Simulation summary

PBEsol predicts that wolframite indium tantalate has a harmonic mean of the directional hole effective masses of 1.980 m_0 and a median photon energy hν for optical transitions of 7.224 eV.

HSE06 predicts that tetragonal Cs2NaVClF5 (I4mm, tetragonal) (antiferromagnetic order between adjacent (110) planes) has a largest single-site spin moment (m_max) of 1.866 Bohr magnetons.

r2SCAN predicts that monoclinic MoIrCo (P2_1/m, monoclinic) has a cell volume per atom of 13.2 Å^3/atom.

In experiments on unstrained Li3AsO4 (orthorhombic, Pnma), the density is 3.07 g/cm³. HSE06 predicts that cubic trilithium arsenate (P-43n, cubic) ((001) plane strained biaxially by +3%) has a D_calc of 3.095 g cm⁻³, an average nearest-neighbour interatomic distance of 1.832 Å, a distance from arsenic to the closest atom in its first coordination shell of 1.700 Å, a maximum first-shell bond length around arsenic of 1.700 Å and a strain along the (001) plane normal of -1.455 %.